{"formula": "reaction POF₃* → PF₃* + O* on Ir(111) precovered with 2.9 PF₃ per nm²", "case": "simulation cell of 1.03 nm² in the surface plane", "xc": "harmonic transition-state theory on RPBE//rev-vdW-DF2", "remark": "the reactant is unbound in this method, so this means little", "log10 of the forward rate constant in s⁻¹ (200 °C)": 12.7, "log10 of the forward rate constant in s⁻¹ (300 °C)": 12.7, "log10 of the forward rate constant in s⁻¹ (400 °C)": 12.8}
{"formula": "reaction Al(CH₃)₂ClI* + TaI₄* → Ta(CH₃)I₄* + Al(CH₃)ClI* on the Al-terminated Al₃Ta(110) surface", "xc": "harmonic transition-state theory on r²SCAN+rVV10//rev-vdW-DF2", "remark": "the same calculation in rev-vdW-DF2 missed its lab check on barriers; only an estimate, as no saddle converged", "log10 of the forward rate constant in s⁻¹ (200 °C, per site at unit coverages)": -8.5, "log10 of the forward rate constant in s⁻¹ (300 °C, per site at unit coverages)": -5.0, "log10 of the forward rate constant in s⁻¹ (400 °C, per site at unit coverages)": -2.5, "log10 of the backward rate constant in s⁻¹ (300 °C, per site at unit coverages)": -0.8}
{"formula": "CHF₃(a) → CF₃(a) + H(a) on the Rh(111) facet", "xc": "harmonic transition-state theory on r²SCAN+rVV10//rev-vdW-DF2", "remark": "the same calculation in rev-vdW-DF2 missed its lab check on barriers; the slab's lower magnetic state isn't used", "log10 of the forward rate constant in s⁻¹ (200 °C)": 4.7, "log10 of the forward rate constant in s⁻¹ (300 °C)": 6.0, "log10 of the forward rate constant in s⁻¹ (400 °C)": 6.9, "log10 of the backward rate constant in s⁻¹ (300 °C, per site at unit coverages)": 1.8, "log10 of the reaction probability per collision from the gas (300 °C)": -6.6}
{"formula": "the reaction CHCHCHCHCH* + O* → CHCHCCHCH* + OH* on Mo(110)", "xc": "harmonic transition-state theory on rev-vdW-DF2", "remark": "this method missed its lab check on barriers", "log10 of the forward rate constant in s⁻¹ (200 °C, per site at unit coverages)": -0.4, "log10 of the forward rate constant in s⁻¹ (300 °C, per site at unit coverages)": 2.0, "log10 of the forward rate constant in s⁻¹ (400 °C, per site at unit coverages)": 3.6, "log10 of the backward rate constant in s⁻¹ (300 °C, per site at unit coverages)": 7.1}
{"formula": "the reaction AlH(Cp)* → AlH* + (Cp)* on Al-terminated RuAl(100)", "xc": "harmonic transition-state theory on r²SCAN+rVV10//rev-vdW-DF2", "remark": "the same calculation in rev-vdW-DF2 missed its lab check on barriers; DFT didn't follow the whole path", "log10 of the forward rate constant in s⁻¹ (200 °C)": 6.9, "log10 of the forward rate constant in s⁻¹ (300 °C)": 7.9, "log10 of the forward rate constant in s⁻¹ (400 °C)": 8.6, "log10 of the backward rate constant in s⁻¹ (300 °C, per site at unit coverages)": 9.2}
{"formula": "surface reaction CH₂CH(ads) + O(ads) → C₂H₂(ads) + OH(ads) on Ru(0001)", "xc": "harmonic transition-state theory on r²SCAN+rVV10//rev-vdW-DF2", "remark": "the same calculation in rev-vdW-DF2 missed its lab check on barriers", "log10 of the forward rate constant in s⁻¹ (200 °C, per site at unit coverages)": -1.3, "log10 of the forward rate constant in s⁻¹ (300 °C, per site at unit coverages)": 1.2, "log10 of the forward rate constant in s⁻¹ (400 °C, per site at unit coverages)": 3.0, "log10 of the backward rate constant in s⁻¹ (300 °C, per site at unit coverages)": 2.5}
{"formula": "the reaction PH2* → PH* + H* on Al/Co-terminated CoAl(110)", "xc": "harmonic transition-state theory on RPBE//rev-vdW-DF2", "log10 of the forward rate constant in s⁻¹ (200 °C)": 10.8, "log10 of the forward rate constant in s⁻¹ (300 °C)": 11.2, "log10 of the forward rate constant in s⁻¹ (400 °C)": 11.5, "log10 of the backward rate constant in s⁻¹ (300 °C, per site at unit coverages)": 8.3}
{"formula": "reaction Mo((CH3)3CN)(N(CH3)2)2* → Mo(N(CH3)2)2* + (CH3)3CN* on Mo/N-terminated β-Mo2N(001)", "xc": "harmonic transition-state theory on RPBE//rev-vdW-DF2", "remark": "the program warned about an electronic state; the barrier may be too low, as DFT didn't follow the whole path", "log10 of the forward rate constant in s⁻¹ (200 °C)": 4.4, "log10 of the forward rate constant in s⁻¹ (300 °C)": 5.9, "log10 of the forward rate constant in s⁻¹ (400 °C)": 6.9, "log10 of the backward rate constant in s⁻¹ (300 °C, per site at unit coverages)": 3.1}
{"formula": "cyclo[CH₂CHCHCHCHCHCHCH]_ad + O_ad → cyclo[CHCHCHCHCHCHCHCH]_ad + OH_ad on the (111) surface of Cu", "xc": "harmonic transition-state theory on optB88-vdW//rev-vdW-DF2", "remark": "the same calculation in rev-vdW-DF2 missed its lab check on barriers", "log10 of the forward rate constant in s⁻¹ (200 °C, per site at unit coverages)": 9.2, "log10 of the forward rate constant in s⁻¹ (300 °C, per site at unit coverages)": 9.9, "log10 of the forward rate constant in s⁻¹ (400 °C, per site at unit coverages)": 10.4, "log10 of the backward rate constant in s⁻¹ (300 °C, per site at unit coverages)": 3.5}
{"formula": "TiHI₃* + H* → TiI₃* + H₂* over the Al-terminated γ-TiAl (110) surface", "xc": "harmonic transition-state theory on optB88-vdW//rev-vdW-DF2", "remark": "the same calculation in rev-vdW-DF2 missed its lab check on barriers; the saddle is only one stage's, and another may be higher; a lower path, on which other bonds change too, may exist; DFT didn't follow the whole path", "log10 of the forward rate constant in s⁻¹ (200 °C, per site at unit coverages)": -1.4, "log10 of the forward rate constant in s⁻¹ (300 °C, per site at unit coverages)": 1.2, "log10 of the forward rate constant in s⁻¹ (400 °C, per site at unit coverages)": 3.0, "log10 of the backward rate constant in s⁻¹ (300 °C, per site at unit coverages)": 6.0}
{"formula": "reaction WCp2* → W(Cp)* + (Cp)* on W(110)", "xc": "harmonic transition-state theory on rev-vdW-DF2", "remark": "this method missed its lab check on barriers", "log10 of the forward rate constant in s⁻¹ (200 °C)": 2.9, "log10 of the forward rate constant in s⁻¹ (300 °C)": 4.7, "log10 of the forward rate constant in s⁻¹ (400 °C)": 6.0, "log10 of the backward rate constant in s⁻¹ (300 °C, per site at unit coverages)": 5.7}
{"formula": "decomposition of chemisorbed or physisorbed CH₂CNHCH₂ to surface-bound CH₂CNHCH and H on Co/Si-terminated CoSi(100)", "xc": "harmonic transition-state theory on RPBE//rev-vdW-DF2", "log10 of the forward rate constant in s⁻¹ (200 °C)": 8.6, "log10 of the forward rate constant in s⁻¹ (300 °C)": 9.4, "log10 of the forward rate constant in s⁻¹ (400 °C)": 10.0, "log10 of the backward rate constant in s⁻¹ (300 °C, per site at unit coverages)": 9.8}